Task: estimate the r2SCAN result for InGa4As2Sb3 (R3m, no. 160) (remark: without LO-TO splitting).
Answer: highest-frequency Γ mode without LO–TO splitting 255 cm^-1

Task: estimate the PBEsol+DMFT result for PdNi2Ga (P4/mmm, no. 123) (at the lattice parameters of PdNi2Al).
Answer: largest local d moment surviving at long times in the paramagnet 0.258 Bohr magnetons, maximum short-time (τ = 0) d-shell moment 1.018 Bohr magnetons and quasiparticle mass enhancement 1.949

Q: What does MACE-MPA-0 (machine-learned potential) give for In4Bi (P-3m1, no. 164)?
A: The volume per atom is 28.8 Å³ per atom.

Q: What does HSE06 give for PdAuPtSn2 (P3m1, no. 156) (at the lattice parameters of PdAuNiSn2)?
A: The electronic DOS in a window of about ±0.2 eV centered on the Fermi energy is 0.277 states/eV per atom.

Task: estimate the PBEsol+SOC result for VFeP (P6_3/mmc, no. 194).
Answer: electronic DOS in a window of about ±0.2 eV centered on the Fermi energy 1.108 states/eV per atom

Q: What does PBEsol give for LaPd2GeSi (I4mm, no. 107) (at the lattice parameters of LaCu2GeSi)?
A: The lowest optical phonon frequency at Γ (imaginary shown as negative) is 110.7 cm^-1.

Q: What does rMS-RPBEl give for Ta4NiAl (I422, no. 97)?
A: The E_f is -0.16 eV atom⁻¹.

Task: estimate the PBEsol result for Al2TeSe4 (I4/m, no. 87) (P = 1.5 GPa).
Answer: calculated Eg (direct) 1.735 eV

Task: estimate the EAM (force field) result for δ-Pd2Al3 (P-3m1) (+2% biaxial strain in the (11-20) plane).
Answer: lowest optical phonon frequency at Γ (imaginary shown as negative) 93.96 cm^-1

Q: What does r2SCAN give for RbKAgAs (P2_1/m, no. 11)?
A: The calculated energy gap is 1.49 eV.

Q: What does HISS give for CdZn3W4O16 (P2, no. 3) ((100) plane strained biaxially by +1%)?
A: The calculated Eg (direct) is 5.261 eV.

Task: estimate the PET-OMat-S (machine-learned potential) result for Ti2Zn2Sn (Cmmm, no. 65).
Answer: modulus of rigidity (Hill average) 49.53 GPa, modulus of elasticity (Hill average) 127.9 GPa, Poisson's ratio (Voigt–Reuss–Hill average) 0.291, longitudinal wave speed cL in a polycrystal 4.987 km s⁻¹, transverse wave speed cT in a polycrystalline solid 2.706 km s⁻¹ and elastic Debye temperature θD 350.0 K

Q: What does HSE06 give for SrPbSn2O6 (Imm2, no. 44)?
A: The calculated Eg (direct) is 3.789 eV.

Q: What does r2SCAN+rVV10 give for Mn3V2O8 (P-1)?
A: The CBM effective mass is 2.24 m_e.

Q: What does PBEsol give for MgScIrPt (P4mm, no. 99)?
A: The lowest optical phonon frequency at Γ (imaginary shown as negative) is 113.8 cm^-1, the ρab (phonon-limited, 300 K) is 15.76 micro-ohm cm, the phonon-induced electrical resistivity in the c direction at room temperature is 7.570 micro-ohm cm, the electron-phonon mass enhancement parameter λ is 0.098 and the electron mean free path at room temperature is 25.87 nm.

Q: What does PBEsol give for scheelite-type HfSiO4 (I4_1/a, no. 88) ((110) plane strained biaxially by +2.4%)?
A: The calculated Eg (direct) is 4.862 eV.

Task: estimate the PET-OMat-S (machine-learned potential) result for MgCdB4C4 (P2/m, no. 10).
Answer: volume per atom 10.3 Å³ per atom

Task: estimate the r2SCAN result for V2GaC (R3m) (remark: without LO-TO splitting).
Answer: highest-frequency Γ mode without LO–TO splitting 696 cm^-1

Q: What does SevenNet-0+D3(BJ) (machine-learned potential) give for Hf2SnS4Se2 (Cm, no. 8)?
A: The lowest optical phonon frequency at Γ (imaginary shown as negative) is 51.34 cm^-1.

Task: estimate the r2SCAN result for Pb3Sn3S4Se2 (P3m1) (+2% uniaxial strain along [0001], other dimensions held).
Answer: mean nearest-neighbor separation 2.869 Å, minimum first-shell coordination distance d_min of Pb 2.865 Å and longest Pb bond length in the first coordination shell 3.191 Å

Task: estimate the BEEF-vdW result for Ti4Fe (I4/m) (+0.8% biaxial strain in the (001) plane).
Answer: volume per atom 15.5 Å³ per atom

Q: What does MACE-MPA-0 (machine-learned potential) give for Ti2N2O (Cmc21)?
A: The modulus of rigidity (Hill average) is 25.72 GPa, the modulus of elasticity (Hill average) is 68.72 GPa, the max. Γ phonon freq. (computed cell) is 743.3 cm^-1, the Poisson's ratio (Voigt–Reuss–Hill average) is 0.336, the longitudinal wave speed cL in a polycrystal is 6.146 km s⁻¹ and the transverse wave speed cT in a polycrystalline solid is 3.057 km s⁻¹.

Q: What does r2SCAN give for K4Cu4SeS3 (Imm2)?
A: The E_f is -0.84 eV atom⁻¹.

Q: What does r2SCAN+D3(BJ) give for ZnPSe2S (P-1, no. 2)?
A: The volume per atom is 21.7 Å³ per atom.